Calculated properties

* m-hafnium(IV) oxide, complex of an O monovacancy and a Zr atom occupying a Hf lattice site, charge -1, spin 1/2, on the O site with 4 Hf at a mean 2.20 Å, about C1 symmetry, nucleus: O with 2 Hf at 2.00 to 2.08 Å and 1 Zr at 2.12 Å, 2.12 Å from the atom with the most spin: HSE06 isotropic ¹⁷O hyperfine coupling a -0.77 MHz, axial ¹⁷O hyperfine coupling b (A∥ = a + 2b) -3.36 MHz, quadrupole coupling eQVzz/h of ¹⁷O 0.97 MHz, field-gradient asymmetry η 0.29, net spin on the atom (in its Voronoi cell) 0.051 electrons, net p spin on the atom (in its PAW sphere) 0.010 electrons
* MgO (magnesium monoxide), Sc atom occupying a Mg lattice site, charge 0, spin 1/2, about D4h symmetry, nucleus: O with 5 Mg at 2.02 to 2.11 Å and 1 Sc at 2.21 Å, 2.21 Å from the atom with the most spin, mean of 4 alike: PBEsol on HSE06 geometries (remark: not a gapped ground state in this method) isotropic ¹⁷O hyperfine coupling a -17.1 MHz, axial ¹⁷O hyperfine coupling b (A∥ = a + 2b) -2.41 MHz, quadrupole coupling eQVzz/h of ¹⁷O -0.33 MHz, net spin on the atom (in its Voronoi cell) 0.024 electrons
* sapphire (aluminum(III) oxide), complex of an Y atom occupying an Al lattice site and a Hf atom occupying an Al lattice site, charge 0, spin 1/2, about C3 symmetry, nucleus: O with 3 Al at 1.81 to 1.96 Å and 1 Y at 2.09 Å, 4.05 Å from the atom with the most spin, mean of 3 alike: PBEsol on HSE06 geometries isotropic ¹⁷O hyperfine coupling a -1.06 MHz, axial ¹⁷O hyperfine coupling b (A∥ = a + 2b) -1.01 MHz, quadrupole coupling eQVzz/h of ¹⁷O 3.22 MHz, net spin on the atom (in its Voronoi cell) 0.009 electrons
* low quartz (silicon(IV) oxide), complex of a S atom occupying an O lattice site and a N atom occupying an O lattice site, charge 0, spin 1/2, about C1 symmetry, nucleus: O with 2 Si at 1.61 to 1.62 Å, 3.12 Å from the atom with the most spin: PBEsol on HSE06 geometries isotropic ¹⁷O hyperfine coupling a -2.57 MHz, axial ¹⁷O hyperfine coupling b (A∥ = a + 2b) -1.14 MHz, quadrupole coupling eQVzz/h of ¹⁷O -5.20 MHz, net spin on the atom (in its Voronoi cell) 0.008 electrons
* zircon-type hafnium(IV) silicate, complex of Si on the Hf site and Si on the Hf site, charge +3, spin 3/2, about C1 symmetry, nucleus: O with 1 Si at 1.68 Å and 1 Hf at 2.18 Å, 2.82 Å from the atom with the most spin: r2SCAN on HSE06 geometries (remark: in a test radical the isotropic part was over 25% off the all-electron value) isotropic ¹⁷O hyperfine coupling a -31.5 MHz, axial ¹⁷O hyperfine coupling b (A∥ = a + 2b) -37.8 MHz
* monoclinic zirconium(IV) oxide (P2$_{1}$/c), Tc atom occupying a Zr lattice site, charge -3, spin 1, about C1 symmetry, nucleus: O with 2 Zr at 2.02 to 2.04 Å and 1 Tc at 2.03 Å, 2.03 Å from the atom with the most spin: r2SCAN on HSE06 geometries (remark: this charge is never the stable one; the ground state is unsure; in a test radical the isotropic part was over 25% off the all-electron value) isotropic ¹⁷O hyperfine coupling a -2.97 MHz, axial ¹⁷O hyperfine coupling b (A∥ = a + 2b) -3.88 MHz
* C-type yttrium sesquioxide, complex of an O interstitial and an O interstitial, charge +1, spin 1/2, about C1 symmetry, nucleus: O with 1 O at 1.32 Å and 3 Y at 2.33 to 2.64 Å, 1.32 Å from the atom with the most spin: HSE06 isotropic ¹⁷O hyperfine coupling a -30.7 MHz, axial ¹⁷O hyperfine coupling b (A∥ = a + 2b) -66.9 MHz, quadrupole coupling eQVzz/h of ¹⁷O -15.0 MHz, field-gradient asymmetry η 0.86, net spin on the atom (in its Voronoi cell) 0.374 electrons, net s spin on the atom (in its PAW sphere) 0.006 electrons
* ordered Hf$_{0.5}$Zr$_{0.5}$O$_{2}$ (Pc), complex of a La atom occupying a Hf lattice site and an Al atom occupying a Zr lattice site, polar orthorhombic phase, Hf and Zr in alternate (001) planes, charge -1, spin 1/2, about C1 symmetry, nucleus: O with 1 Al at 1.88 Å, 1 Hf at 2.11 Å, 1 O at 2.11 Å and 1 La at 2.49 Å, with the most spin: HSE06 (remark: this charge is never the stable one) isotropic ¹⁷O hyperfine coupling a -59.4 MHz, axial ¹⁷O hyperfine coupling b (A∥ = a + 2b) -79.2 MHz, quadrupole coupling eQVzz/h of ¹⁷O -7.69 MHz, field-gradient asymmetry η 0.61, net spin on the atom (in its Voronoi cell) 0.491 electrons, net s spin on the atom (in its PAW sphere) 0.011 electrons
* α-quartz GeO2 (P3121), Al on Ge's site next to F on O's site, charge -1, spin 1/2, about C1 symmetry, nucleus: O with 2 Ge at 1.72 to 1.79 Å, 1.79 Å from the atom with the most spin: HSE06 (remark: this charge is never the stable one) isotropic ¹⁷O hyperfine coupling a -96.1 MHz, axial ¹⁷O hyperfine coupling b (A∥ = a + 2b) -10.1 MHz, quadrupole coupling eQVzz/h of ¹⁷O -7.92 MHz, field-gradient asymmetry η 0.42, net spin on the atom (in its Voronoi cell) 0.067 electrons, net s spin on the atom (in its PAW sphere) 0.011 electrons
* ZnO (zinc monoxide), complex of a Ga atom occupying a Zn lattice site and a Cu atom occupying a Zn lattice site, charge +1, spin 1/2, about C1 symmetry, nucleus: O with 1 Ga at 1.84 Å, 2 Zn at 2.01 Å and 1 Cu at 2.20 Å, 2.2 Å from the atom with the most spin: HSE06 isotropic ¹⁷O hyperfine coupling a 1.99 MHz, axial ¹⁷O hyperfine coupling b (A∥ = a + 2b) 0.56 MHz, quadrupole coupling eQVzz/h of ¹⁷O -2.68 MHz, field-gradient asymmetry η 0.57, net spin on the atom (in its Voronoi cell) 0.000 electrons, net p spin on the atom (in its PAW sphere) 0.001 electrons
* beta-gallium sesquioxide, complex of a Ge atom occupying a Ga lattice site and a Ca atom occupying a Ga lattice site, charge +1, spin 1/2, on the Ga site with 4 O at a mean 1.84 Å and the Ga site with 6 O at a mean 2.00 Å, about C1 symmetry, nucleus: O with 2 Ga at 1.91 to 2.07 Å and 1 Ca at 2.31 Å, with the most spin: DD-PBE0 on HSE06 geometries isotropic ¹⁷O hyperfine coupling a -55.2 MHz, axial ¹⁷O hyperfine coupling b (A∥ = a + 2b) -128 MHz, quadrupole coupling eQVzz/h of ¹⁷O -14.5 MHz, net spin on the atom (in its Voronoi cell) 0.868 electrons
* rutile TiO2 (P42/mnm), Zn on Ti's site, charge -1, spin 1/2, about Cs symmetry, nucleus: O with 2 Ti at 2.09 Å and 1 Zn at 2.11 Å, with the most spin: r2SCAN on HSE06 geometries (remark: this charge is never the stable one; in a test radical the isotropic part was over 25% off the all-electron value) isotropic ¹⁷O hyperfine coupling a -98.5 MHz, axial ¹⁷O hyperfine coupling b (A∥ = a + 2b) -120 MHz